Calculated properties

polar orthorhombic (Pca21) ZrO2 with La on 9.38% of the cation sites and V on 9.38% of the cation sites (stress-free cell, one SQS of composition Zr26La3V3O64, uniform +P to -P reversal, polar ↔ spacer layers) was studied in LDA (remark: the same calculation in r2SCAN+rVV10 missed its lab check; the polar phase is strongly distorted; real films switch at far lower fields), where its E_c,int from the path's maximum slope, forward direction equals 5.3 MV/cm and its intrinsic E_c from the steepest slope of the path (backward) equals 6.7 MV/cm.

Within r2SCAN+rVV10//rev-vdW-DF2, SiH2Cl2 on the Ni/Si-terminated (111) surface of NiSi at an initial Cl coverage of 6.9 atoms nm⁻² (surface cell area 1.16 nm²) (remark: the same calculation in rev-vdW-DF2 missed its lab check on clean surfaces) is found to have a ΔE_ads (negative for stable adsorption) of -0.38 eV and a shift in adsorption energy vs. the clean surface (positive if weaker) of 0.04 eV.

Within r2SCAN, C diffusion along the Σ9 (111)/(-1-15)[1-10] asymmetric tilt grain boundary in fcc Cu (remark: this method missed its lab check; metastable, as the host can rebuild around the defect) is found to have a solute segregation energy from the preferred site in bulk copper (negative for binding) of -0.67 eV.

CH3C(a) → CH2C(a) + H(a) on HfN(100)-Hf/N was studied in rev-vdW-DF2 (remark: this method missed its lab check), where its intrinsic activation energy of the surface step, from the adsorbed reactant equals 0.66 eV.